Formula  Space group  Theory  Splitting of the top two valence bands [eV]
Rb2ZnI4  P21/m, #11  r2SCAN+rVV10  0.03